Computed values

| Formula | Case | Theory | Remark | IR intensity per cell with the field normal to the surface [km/mol] |
|---|---|---|---|---|
| α-cristobalite SiO2(101) surface with 4.9 single silanol groups per nm² | band of the C-C stretch of CH3 bonded to C (mixed with the rock of CH3 bonded to C; 2 modes per cell) at the reacting site after the step O-H* + Mo(NtBu)2(NMe2)2 → O-Mo(NtBu)2(NMe2)* + HNMe2, 1.6 nm² supercell | DFT-PBEsol | not checked against measurements; the product may have lower forms | 1.3 |
| Cl-covered Si(001)-2×1 | band of the umbrella of GeH3 bonded to Ge (one mode per cell) at the reacting site after the step GeH4(g) + Cl* → GeH3* + HCl(g) (at a surface Ge atom next to Si), 2.4 nm² cell | DFT-PBEsol | not checked against measurements; the product may have lower forms | 53 |